Calculated properties

Formula & Space group & Case & Method & Remark & Result \\
\hline
FeRu3 & - & (0001) film, about 8 Å thick, with Pd for the outermost Fe & DFT (PBEsol) & - & DOS within ~0.2 eV of E$_{F}$ 1.134 states/eV per atom; spin polarisation of the electronic states near the Fermi level 0.25 % \\
(10$\bar{1}$0) ordered Hf$_{0.5}$Ti$_{0.5}$N surface & P$\bar{3}$m1, trigonal & 10.7 Å film & WC & doubtful: it includes the strain energy of another functional's geometry & E$_{surf}$ 1.9 J m-2 \\
TaNbN & P3m1, trigonal & C-on-N substitution (CN), 1 in 9 & DFT (PBEsol) & - & DOS within ~0.4 eV of E$_{F}$ 0.407 states/eV per atom \\
4H-cadmium diiodide & - & 2D sheet, 2 layers & PBE+D3(BJ) & - & ionization potential 6.3 eV \\